Computed values

Calculations on Se4Sn2Te2Ti in C2/m (at 4.5 GPa) with rVV10 (remark: without LO-TO splitting) yield an ω_max(Γ) of 248 cm-1.
With PET-MAD-S 1.6 (machine-learned potential), we obtain for V2S3 in R-3c (at 2 GPa) a lowest zone-center optical phonon frequency (negative if imaginary) of 159.5 cm-1.
With PET-OMAD-S (machine-learned potential), we obtain for PPtSr in P6_3/mmc a Hill shear modulus of 43.04 GPa, a Young's modulus (Voigt–Reuss–Hill average) of 110.8 GPa, a second-order elastic constant C11 of 187.2 GPa, a second-order elastic constant C12 of 94.80 GPa, a second-order elastic constant C13 of 39.62 GPa and a second-order elastic constant C33 of 110.8 GPa.
With DFT-r2SCAN, we obtain for Br3Cl3N2Y4 in Cm a V/N of 25.1 A^3/atom.
Calculations on CaN4SrZr2 in P4mm with r²SCAN+D3(BJ)-ATM (remark: doubtful) yield an average electron effective mass of 0.37 m_0.
With DFT-PBEsol, we obtain for As4TiV3Zr4 in C2/m a longitudinal wave velocity of the polycrystalline aggregate of 6.120 km/s, a polycrystalline transverse sound velocity of 3.342 km/s and a Debye characteristic temperature from elastic data of 436.6 K.
Calculations on BaGa3Mg in I4mm with DFT-HSE06 yield a V/N of 24.2 A^3/atom.
With AM05, we obtain for ZnScS2 in R-3m an electronic density of states near the Fermi level (within about 0.2 eV) of 0.555 states/eV per atom and an average electron speed at the Fermi level of 3.150 10⁵ m/s.